Calculated properties

compound, symmetry, method, V/N [Å^3/atom]
orthorhombic Zr2Au4Al3, Cmce, DFT (r2SCAN), 17.8
cubic Mn2Fe21B6, Fm-3m, DFT (r2SCAN), 10.5
tetragonal Mg2NiCu4Zn, P4/mmm, DFT (r2SCAN), 13.0
Ba2MnNbO6, I4/mmm, r2SCAN+U, 13.5
ScCrAl5, P4/mmm, DFT (r2SCAN), 17.4
rhombohedral K3Ce3UTe8, R-3m, r2SCAN+rVV10, 39.6
triclinic NiCu2Zn9, P-1, DFT (r2SCAN), 12.9
monoclinic Mg2Au2Ga3, C2/m, DFT (r2SCAN), 18.2